DFT results

At the rev-vdW-DF2 level, BN (Fmm2) (at 0.5 GPa) shows a computed band gap of 3.28 eV. Experimentally, BN (phase not stated) at ambient pressure has a band gap of 6.4 eV (300 K, indirect).